LuBiAl2O6 in P4/mmm
functional: PBE
average electron effective mass: 0.42 m₀

InAlN2 in Cm
functional: PBEsol
average electron effective mass: 0.17 m₀

Mg3Be3Zn2S8 in C2/m, at 8 GPa
functional: GLLB-SC
average electron effective mass: 0.41 m₀

O3 Pb1 Sn1 in P4mm, No. 99
functional: LDA
average electron effective mass: 0.28 m₀

Al2 Lu1 O6 Y1 in P-3m1, No. 164, ε_[0001] = +2.4%, uniaxial
functional: SCAN
average electron effective mass: 0.39 m₀

O3 Sc1 Y1 in P2/m, No. 10, (001)-plane biaxial strain: -0.5%
functional: LDA
average electron effective mass: 1.04 m₀

Br1 Cl2 Cs3 in Immm, No. 71, under uniaxial strain of -3.6% in the [100] direction, other dimensions fixed
functional: PBEsol
average electron effective mass: 0.38 m₀

NaCl-type RbH
functional: LDA
average electron effective mass: 0.44 m₀